Simulation summary

O3* → O2* + O* on Ru(0001) at a MeCp precoverage of 1.9 nm⁻², 1.59 nm² of surface per periodic cell
functional: RPBE//rev-vdW-DF2
remark: no saddle, as the path falls straight to the products; a reactant or product has no intact minimum
E_max(proposed path) − E(gas-phase reactant): -2.61 eV

the reaction Co(tmeda)Cl2* → Co(tmeda)Cl* + Cl* on Si-terminated CoSi2(111) precovered with 6.1 I per nm², 1.49 nm² cell, tmeda: tetramethylethylenediamine
functional: r²SCAN+rVV10//rev-vdW-DF2
remark: the same calculation in rev-vdW-DF2 missed its lab check on clean surfaces' barriers; the layer rearranges into a higher form than its reference, and a lower one may exist; the search may have missed a lower arrangement of the layer; any barrier to entering the layer is left out; no saddle, and the path may rise further
E_max(proposed path) − E(gas-phase reactant): 0.01 eV

*Ir(CH2CHCH2)3 → *Ir(CH2CHCH2)2(CH2CHCH) + *H on NH*-precovered Ir(111), 3.7 NH* nm⁻², 1.61 nm² of surface per periodic cell
functional: rev-vdW-DF2
remark: this method missed its lab check on clean surfaces' barriers; counts from the reactant's rearranged layer; the top may be too high, as its layer is in a higher form than the reactant's; the search may have missed a lower arrangement of the layer; the barrier may be far too high, as the top wasn't joined to the reactant; the barrier may be too low, as DFT didn't follow the whole path; any barrier to entering the layer is left out; no saddle, as the path falls straight to the products
E_max(proposed path) − E(gas-phase reactant): -0.07 eV

the reaction RuF5* → RuF4* + F* on Ru/Si-terminated CsCl-type RuSi(110) precovered with 14.4 Si per nm², 0.97 nm² cell
functional: RPBE//rev-vdW-DF2
remark: no saddle was found on the path; further bonds break past the saddle
E_max(proposed path) − E(gas-phase reactant): -3.97 eV

the reaction Mo((CH3)3CN)2Cl2* → Mo((CH3)3CN)Cl2* + (CH3)3CN* on Mo(110) precovered with 14.3 Zn per nm², 1.75 nm² cell
functional: r²SCAN+rVV10//rev-vdW-DF2
remark: the same calculation in rev-vdW-DF2 missed its lab check on clean surfaces' barriers; the barrier may be far too high, as the top wasn't joined to the reactant; no saddle, as the path falls straight to the products
E_max(proposed path) − E(gas-phase reactant): -0.92 eV

the reaction WBr5* → WBr4* + Br* on Si-terminated tetragonal WSi2(112) precovered with 18.5 W per nm², 1.24 nm² cell
functional: RPBE//rev-vdW-DF2
remark: the layer is metastable; no saddle, as the path falls straight to the products; a reactant or product has no intact minimum; further bonds break past the saddle
E_max(proposed path) − E(gas-phase reactant): -7.14 eV

the reaction Al(CH3)2(Cp)* → Al(CH3)(Cp)* + CH3* on Al/Ru-terminated RuAl(110)
functional: RPBE//rev-vdW-DF2
remark: no saddle was found on the path; the top lies below the separated reactants or products
E_max(proposed path) − E(gas-phase reactant): -1.08 eV

RhCl(PF3)2* → RhCl(PF3)* + PF3* on Rh(211) precovered with 4.5 Si atoms/nm², 1.78 nm² of surface per periodic cell
functional: rev-vdW-DF2
remark: this method missed its lab check on clean surfaces' barriers; no saddle, as the path falls straight to the products; further bonds break past the saddle
E_max(proposed path) − E(gas-phase reactant): -4.19 eV